First-principles data

r²SCAN gives YPdPt4Al2 (space group I4/mmm) a volume-specific absorption cross-section σ_abs/V of a small sphere in H₂O (400–700 nm) of 12 μm²/μm³ and a volume-specific absorption cross-section σ_abs/V of a small sphere in H₂O (700–1350 nm) of 4.5 μm²/μm³. r²SCAN gives Na2BeGe2O6 (space group Fdd2) an average atomic basin volume of sodium from Bader analysis of 8.5 Å^3, an average atomic basin volume of beryllium from Bader analysis of 1.4 Å^3, an average atomic basin volume of germanium from Bader analysis of 8.1 Å^3 and an average atomic basin volume of oxygen from Bader analysis of 17.0 Å^3. r²SCAN gives cubic NbFeIrAl (space group F-43m) an Al 3p orbital occupancy per atom of 2.4 and an occupied Al 3p band centre relative to E_F of -3.93 eV. r²SCAN gives orthorhombic Zr4CoGa3 (space group Pmm2) a formation energy of -0.56 eV atom⁻¹. r²SCAN+U gives trigonal Ba2Co2AlF11 (space group P32) a ΔE_hull of 32 meV/atom and a D_calc of 4.78 g cm⁻³. r²SCAN+rVV10 predicts that Cs3KPo2 (space group P-4m2) has a m_h (∥ ab) of 3.9 m_0 and an effective mass of holes in the c direction of 1.6 m_0. r²SCAN+rVV10 predicts that monoclinic K2CeScS4 (space group P2/m) has an electron effective mass along b of 0.67 m_0, an electron mass 3° off the a-axis of 0.78 m_0 and a m_e* at 3° from the ab-plane normal of 1.2 m_0. r²SCAN+rVV10 predicts that monoclinic AsSe2 (space group C2) has an effective hole mass parallel to b of 0.32 m_0, a m*_h,a of 0.39 m_0 and a hole effective mass m_h* normal to the (001) plane of 6.8 m_0. r²SCAN predicts that SrMg3Rh (space group P21/m) has an Im ε_inter at ħω = 3 eV of 7.2 and an Im ε_inter at ħω = 5 eV of 2.3. r²SCAN+rVV10 gives orthorhombic CsCu2TaS4 (space group Ama2) a S 3p-band center vs. VBM (occupied states) of -3.13 eV. r²SCAN predicts that monoclinic YbYAgS3 (space group C2/m) has a volume-specific absorption cross-section σ_abs/V of a small sphere in H₂O (400–700 nm) of 3.3 μm²/μm³ and a volume-specific absorption cross-section σ_abs/V of a small sphere in H₂O (700–1350 nm) of 4.0 μm²/μm³. r²SCAN predicts that BaMgPt2Ga (space group I-4m2) has an EFG V_zz (Ba) of 7.18 ×10²¹ V/m², an electric field gradient asymmetry η at the barium nucleus of 0.00, an absolute value of eQV_zz/h at the barium nucleus of 41.0 MHz, a maximum barium nuclear quadrupole resonance (NQR) frequency of 20.5 MHz, an EFG V_zz (Mg) of 0.60 ×10²¹ V/m² and an electric field gradient asymmetry η at the magnesium nucleus of 0.00.